Calculations on ordered Rb₀.₆Li₀.₄I (010) (Immm) (6.1 Å thick) with HISS yield an electron affinity of 1.62 eV.